| compound | space group | system | theory | remark | result |
|---|---|---|---|---|---|
| Zr2Ni4ZnAl | No. 164 | (10-10) slab, 7.0 Å thin film | PBEsol | - | electronic density of states near the Fermi level (within about 0.2 eV) 0.666 states/eV per atom |
| VIr3 | No. 194 | - | OFR2 | - | electronic density of states near the Fermi level (within about 0.2 eV) 0.399 states/eV per atom |
| Mg2YGa4 | No. 15 | (001) slab, 8.7 Å thin film | GAM | - | electronic density of states near the Fermi level (within about 0.2 eV) 0.585 states/eV per atom |
| Sc5Ag4Al | No. 123 | (110) slab, 9.6 Å thin film | r2SCAN | - | electronic density of states near the Fermi level (within about 0.2 eV) 0.887 states/eV per atom |
| FeCo3Ge | Cmcm | (110) surface, 7.6 Å film | HSE03 | - | electronic density of states near the Fermi level (within about 0.2 eV) 0.224 states/eV per atom; spin polarisation near the Fermi level 5.40 %; largest atomic spin magnetic moment 3.371 μ_B |
| AgIn5 | - | (010) surface slab, thickness ≈ 13 Å | WC | doubtful | electronic density of states near the Fermi level (within about 0.2 eV) 0.398 states/eV per atom |
| CaCuO2 | No. 65 | (110) slab, 13.5 Å thin film | r2SCAN | - | electronic density of states near the Fermi level (within about 0.2 eV) 0.553 states/eV per atom |
| Ba2Au2SnAs | No. 187 | (11-20) slab, 4.6 Å thin film | r2SCAN | - | electronic density of states near the Fermi level (within about 0.2 eV) 0.585 states/eV per atom |
| Pt5In | C2/m | - | HSE06 | - | electronic density of states near the Fermi level (within about 0.2 eV) 0.689 states/eV per atom |
| Zr3O | R-3c | (10-10) surface, 8.1 Å film | optPBE-vdW | - | electronic density of states near the Fermi level (within about 0.2 eV) 0.813 states/eV per atom |
| CrAl4 | - | (101) surface slab, ~12 Å thick ({215} of the parent tetragonal lattice), outermost Al replaced by In | HSEsol | - | electronic density of states near the Fermi level (within about 0.2 eV) 0.336 states/eV per atom; spin polarisation near the Fermi level -25.85 %; largest atomic spin magnetic moment 3.522 μ_B |
| TaCo4Al3 | No. 139 | (100) slab, 10.2 Å thin film | PBEsol | - | electronic density of states near the Fermi level (within about 0.2 eV) 0.614 states/eV per atom; largest atomic spin magnetic moment 0.013 μ_B |